| Formula | Symmetry | Case | Theory | Remark | Result |
|---|---|---|---|---|---|
| ZrSiO$_{4}$ | I4$_{1}$/amd | La atom occupying a Zr lattice site, charge 0, spin 1/2, about C1 symmetry, nucleus: O with 1 Si at 1.65 Å and 1 Zr at 2.11 Å, with the most spin | HSE06 hybrid DFT | the defect's images may have set the spin's place | Fermi contact hyperfine coupling a$_{iso}$ of ¹⁷O -56.8 MHz; uniaxial hyperfine constant b of the oxygen-17 nucleus (A∥ = a + 2b) -90.7 MHz; ¹⁷O quadrupole coupling constant -9.19 MHz; electric field gradient asymmetry parameter 0.79; atomic spin population (Voronoi partitioning) 0.555 electrons; site-projected net spin of s character (PAW sphere) 0.011 electrons |
| monoclinic HfO$_{2}$ | P2$_{1}$/c | O–W complex (O$_{\mathrm{i}}$–W$_{\mathrm{Hf}}$), charge -1, spin 1/2, about C1 symmetry, nucleus: O with 1 W at 1.99 Å and 2 Hf at 2.07 to 2.14 Å, 1.99 Å from the atom with the most spin | r2SCAN on HSE06 geometries | in a test radical the isotropic part was over 25% off the all-electron value | Fermi contact hyperfine coupling a$_{iso}$ of ¹⁷O -3.65 MHz; uniaxial hyperfine constant b of the oxygen-17 nucleus (A∥ = a + 2b) -6.84 MHz |
| monoclinic ZrO2 | P21/c | Mg on Zr's site next to Nb on Zr's site, charge -2, spin 1/2, about C1 symmetry, nucleus: O with 3 Zr at 2.15 to 2.26 Å and 1 Nb at 2.21 Å, 2.21 Å from the atom with the most spin | DD-PBE0 on HSE06 geometries | - | Fermi contact hyperfine coupling a$_{iso}$ of ¹⁷O 1.20 MHz; uniaxial hyperfine constant b of the oxygen-17 nucleus (A∥ = a + 2b) -2.84 MHz; ¹⁷O quadrupole coupling constant -0.89 MHz; atomic spin population (Voronoi partitioning) 0.027 electrons |
| α-Al$_{2}$O$_{3}$ | R$\bar{3}$c | Zr–Zr complex (Zr$_{\mathrm{Al}}$–Zr$_{\mathrm{Al}}$), charge +1, spin 1/2, about D3 symmetry, nucleus: O with 4 Al at 1.81 to 1.98 Å, 4.49 Å from the atom with the most spin, mean of 6 alike | PBEsol on HSE06 geometries | - | Fermi contact hyperfine coupling a$_{iso}$ of ¹⁷O -1.02 MHz; uniaxial hyperfine constant b of the oxygen-17 nucleus (A∥ = a + 2b) -0.26 MHz; ¹⁷O quadrupole coupling constant 2.40 MHz; atomic spin population (Voronoi partitioning) 0.001 electrons |
| rutile SnO$_{2}$ | - | Hg atom occupying a Sn lattice site, charge -1, spin 1/2, about C2h symmetry, nucleus: O with 2 Sn at 2.03 Å and 1 Hg at 2.14 Å, 2.14 Å from the atom with the most spin, mean of 2 alike | r2SCAN on HSE06 geometries | in a test radical the isotropic part was over 25% off the all-electron value | Fermi contact hyperfine coupling a$_{iso}$ of ¹⁷O -77.1 MHz; uniaxial hyperfine constant b of the oxygen-17 nucleus (A∥ = a + 2b) -25.0 MHz |
| rutile TiO$_{2}$ | - | Mg–Mg complex (Mg$_{\mathrm{Ti}}$–Mg$_{\mathrm{Ti}}$), charge -1, spin 1/2, about C1 symmetry, nucleus: O with 1 O at 1.32 Å, 1 Mg at 2.07 Å and 1 Ti at 2.16 Å, with the most spin | r2SCAN on HSE06 geometries | this charge is never the stable one; in a test radical the isotropic part was over 25% off the all-electron value | Fermi contact hyperfine coupling a$_{iso}$ of ¹⁷O -63.0 MHz; uniaxial hyperfine constant b of the oxygen-17 nucleus (A∥ = a + 2b) -79.0 MHz |
| hafnon (HfSiO$_{4}$) | - | Y–P complex (Y$_{\mathrm{Hf}}$–P$_{\mathrm{Si}}$), charge -1, spin 1/2, about C1 symmetry, nucleus: O with 1 P at 1.61 Å and 2 Hf at 2.19 to 2.30 Å, 1.61 Å from the atom with the most spin | HSE06 hybrid DFT | this charge is never the stable one | Fermi contact hyperfine coupling a$_{iso}$ of ¹⁷O -29.2 MHz; uniaxial hyperfine constant b of the oxygen-17 nucleus (A∥ = a + 2b) -5.64 MHz; ¹⁷O quadrupole coupling constant -5.82 MHz; electric field gradient asymmetry parameter 0.44; atomic spin population (Voronoi partitioning) 0.037 electrons; site-projected net spin of s character (PAW sphere) 0.003 electrons |
| MgO | Fm$\bar{3}$m | Na–N complex (Na$_{\mathrm{Mg}}$–N$_{\mathrm{O}}$), charge -1, spin 1/2, about C4v symmetry, nucleus: O with 6 Mg at 2.09 to 2.14 Å, 2.94 Å from the atom with the most spin, mean of 4 alike | HSE06 hybrid DFT | - | Fermi contact hyperfine coupling a$_{iso}$ of ¹⁷O -4.81 MHz; uniaxial hyperfine constant b of the oxygen-17 nucleus (A∥ = a + 2b) -3.08 MHz; ¹⁷O quadrupole coupling constant -0.14 MHz; electric field gradient asymmetry parameter 0.21; atomic spin population (Voronoi partitioning) 0.016 electrons; site-projected net spin of s character (PAW sphere) 0.001 electrons |
| sinoite (Si$_{2}$N$_{2}$O) | - | Co atom occupying a Si lattice site, charge +1, spin 3, about C1 symmetry, nucleus: O with 1 Si at 1.63 Å and 1 Co at 1.74 Å, 1.74 Å from the atom with the most spin | PBEsol on HSE06 geometries | not a gapped ground state in this method | Fermi contact hyperfine coupling a$_{iso}$ of ¹⁷O -12.6 MHz; uniaxial hyperfine constant b of the oxygen-17 nucleus (A∥ = a + 2b) -2.97 MHz; ¹⁷O quadrupole coupling constant 1.85 MHz; atomic spin population (Voronoi partitioning) 0.395 electrons |
| wurtzite ZnO | P6$_{3}$mc | Ir atom occupying a Zn lattice site, charge +2, spin 1/2, about Cs symmetry, nucleus: O with 4 Zn at 1.93 to 1.98 Å, 4.87 Å from the atom with the most spin, mean of 2 alike | HSE06 hybrid DFT | sensitive to the k-mesh | Fermi contact hyperfine coupling a$_{iso}$ of ¹⁷O -1.40 MHz; uniaxial hyperfine constant b of the oxygen-17 nucleus (A∥ = a + 2b) -0.49 MHz; ¹⁷O quadrupole coupling constant -0.46 MHz; electric field gradient asymmetry parameter 0.28; atomic spin population (Voronoi partitioning) 0.002 electrons; l = 1 component of the spin population in the atom's PAW sphere 0.002 electrons |
| ordered Hf$_{0.5}$Zr$_{0.5}$O$_{2}$ | Pc | W–Ga complex (W$_{\mathrm{Hf}}$–Ga$_{\mathrm{Hf}}$), polar orthorhombic phase, Hf and Zr in alternate (001) planes, charge -2, spin 3/2, about C1 symmetry, nucleus: O with 1 Zr at 2.11 Å, 1 Hf at 2.12 Å and 1 W at 2.12 Å, 2.12 Å from the atom with the most spin | r2SCAN on HSE06 geometries | in a test radical the isotropic part was over 25% off the all-electron value | Fermi contact hyperfine coupling a$_{iso}$ of ¹⁷O -2.49 MHz; uniaxial hyperfine constant b of the oxygen-17 nucleus (A∥ = a + 2b) 1.39 MHz |
| hexagonal La$_{2}$O$_{3}$ | - | vacancy–Zr complex (V$_{\mathrm{O}}$–Zr$_{\mathrm{La}}$), charge -2, spin 3/2, on the O site with 4 La at a mean 2.39 Å, about C3v symmetry, nucleus: O with 4 La at 2.35 to 2.43 Å, 2.39 Å from the atom with the most spin, mean of 6 alike | PBEsol on HSE06 geometries | - | Fermi contact hyperfine coupling a$_{iso}$ of ¹⁷O -0.13 MHz; uniaxial hyperfine constant b of the oxygen-17 nucleus (A∥ = a + 2b) -0.54 MHz; ¹⁷O quadrupole coupling constant 0.56 MHz; atomic spin population (Voronoi partitioning) 0.044 electrons |
| alpha-quartz SiO$_{2}$ | - | Zr–C complex (Zr$_{\mathrm{Si}}$–C$_{\mathrm{Si}}$), charge -1, spin 1/2, about C1 symmetry, nucleus: O with 1 C at 1.38 Å and 1 Si at 1.63 Å, 1.38 Å from the atom with the most spin | DD-PBE0 on HSE06 geometries | a lower, rearranged state exists | Fermi contact hyperfine coupling a$_{iso}$ of ¹⁷O -17.3 MHz; uniaxial hyperfine constant b of the oxygen-17 nucleus (A∥ = a + 2b) -17.5 MHz; ¹⁷O quadrupole coupling constant -8.56 MHz; atomic spin population (Voronoi partitioning) 0.090 electrons |
| tetragonal SrTiO3 | I4/mcm | Rh on Ti's site, charge +1, spin 1, about C1 symmetry, nucleus: O with 1 Rh at 1.86 Å, 1 Ti at 2.16 Å and 2 Sr at 2.69 Å, 1.86 Å from the atom with the most spin | DD-PBE0 on HSE06 geometries | some of the distortion may be the host's own | Fermi contact hyperfine coupling a$_{iso}$ of ¹⁷O -9.87 MHz; uniaxial hyperfine constant b of the oxygen-17 nucleus (A∥ = a + 2b) 13.6 MHz; ¹⁷O quadrupole coupling constant -3.57 MHz; atomic spin population (Voronoi partitioning) 0.332 electrons |
| h-BN | - | O–Mg complex (O$_{\mathrm{N}}$–Mg$_{\mathrm{B}}$), at the measured lattice, charge +1, spin 1/2, about Cs symmetry, nucleus: O with 2 B at 1.41 Å and 1 Mg at 1.95 Å, part of the defect, 2.78 Å from the atom with the most spin | PBEsol on HSE06 geometries | - | Fermi contact hyperfine coupling a$_{iso}$ of ¹⁷O 3.16 MHz; uniaxial hyperfine constant b of the oxygen-17 nucleus (A∥ = a + 2b) 0.29 MHz; ¹⁷O quadrupole coupling constant -5.15 MHz; atomic spin population (Voronoi partitioning) 0.002 electrons |
| beta-Ga$_{2}$O$_{3}$ | C2/m | vacancy–vacancy complex (V$_{\mathrm{O}}$–V$_{\mathrm{O}}$), charge +1, spin 1/2, on the O site with 3 Ga at a mean 1.91 Å and the O site with 3 Ga at a mean 1.87 Å, about C1 symmetry, nucleus: O with 4 Ga at 1.91 to 2.08 Å, 4.23 Å from the atom with the most spin | DD-PBE0 on HSE06 geometries | this charge is never the stable one | Fermi contact hyperfine coupling a$_{iso}$ of ¹⁷O -37.3 MHz; uniaxial hyperfine constant b of the oxygen-17 nucleus (A∥ = a + 2b) -3.71 MHz; ¹⁷O quadrupole coupling constant -2.64 MHz; atomic spin population (Voronoi partitioning) 0.028 electrons |
| rutile GeO$_{2}$ | P4$_{2}$/mnm | Si–As complex (Si$_{\mathrm{Ge}}$–As$_{\mathrm{Ge}}$), charge 0, spin 1/2, about C2v symmetry, nucleus: O with 3 Ge at 1.88 to 1.90 Å, 4.34 Å from the atom with the most spin, mean of 2 alike | r2SCAN on HSE06 geometries | this charge is never the stable one; in a test radical the isotropic part was over 25% off the all-electron value | Fermi contact hyperfine coupling a$_{iso}$ of ¹⁷O -22.5 MHz; uniaxial hyperfine constant b of the oxygen-17 nucleus (A∥ = a + 2b) -1.28 MHz |
| InGaZnO$_{4}$ | P2/m | Rh atom occupying a Ga lattice site, Ga and Zn ordered in rows, charge -1, spin 1/2, about Cs symmetry, nucleus: O with 2 Ga at 1.87 to 2.15 Å and 2 Zn at 1.99 Å, 3.67 Å from the atom with the most spin | DD-PBE0 on HSE06 geometries | - | Fermi contact hyperfine coupling a$_{iso}$ of ¹⁷O -8.36 MHz; uniaxial hyperfine constant b of the oxygen-17 nucleus (A∥ = a + 2b) -1.13 MHz; ¹⁷O quadrupole coupling constant -2.57 MHz; atomic spin population (Voronoi partitioning) 0.008 electrons |